Computed values

thermal ABC-type ALD of RhAl (A = RhH(PF3)4, B = AlI3, C = H2) on Al/Rh-terminated RhAl(110), doses: 10 Pa for 2 s then 100 Pa for 10 s then 100 Pa for 10 s, with 5 s purges / a mean-field microkinetic model on rev-vdW-DF2 (worse than guessing on published processes) (remark: this model missed its lab check; growth from the precursor alone may be false; no growth of RhAl, with solid RhP2 favoured; that may be false, as this functional puts deposition too far uphill) / net GPC (Al, 200 °C): 0.00 atoms/nm² / net GPC (Rh, 200 °C): 0.00 atoms/nm²